Computed values

Within r2SCAN+rVV10, Im-3m Li(100) on Fm-3m HfB12(100) is found to have a work of separation of 3.11 J/m², a shortest distance across of 1.97 Å and a contact potential of -1.69 eV.